Computed values

Compound  Space group  Functional  C_abs/V of a small sphere in water (400–700 nm) [μm²/μm³]  C_abs/V of a small sphere in water (700–1350 nm) [μm²/μm³]
ordered PtGe0.25Si0.75  Pm  r2SCAN  10  8.0
La3PtAu2  Immm  r2SCAN  36  3.3
La2Rh4Sn3Bi  P-4m2  r2SCAN  21  6.7
Ta3CoB7  Cmcm  r2SCAN  14  3.9
CaZn2GaGe  Imm2  r2SCAN  9.2  6.6
Y5RuCu4  P4/mmm  r2SCAN  26  7.7
MgCu7  Fm-3m  r2SCAN  31  0.98
TaMnPt2  P4/mmm  r2SCAN  9.1  2.8
Ca5Ag2Au  I4/mcm  r2SCAN  49  4.8
RuCuZn6  Cmmm  r2SCAN  13  5.2
Ca4Pt2AgAu  R-3m  r2SCAN  28  7.1
Mg2PdBi2  Ibam  r2SCAN  17  7.2
CrCoGe  P63/mmc  r2SCAN  15  6.1
BaZrAs2  R-3m  r2SCAN+rVV10  14  5.7
FeNiIrZn  I-4m2  r2SCAN  11  4.6
ScIrZnGa  F-43m  r2SCAN  15  9.3
LaYAlGe  Amm2  r2SCAN  13  5.7
ScAuGa5  P4/mmm  r2SCAN  12  3.4
Sc5Se6  C2/m  r2SCAN  7.6  26
MgHfPdAu  F-43m  r2SCAN  29  4.9
MgSi2  R-3m  r2SCAN  6.6  6.9
CuIn3  Pnma  r2SCAN  5.0  1.2
Au7Sn  C2/m  r2SCAN  23  2.5
Sn4SbTeSe2  P2/m  r2SCAN+rVV10  8.7  1.7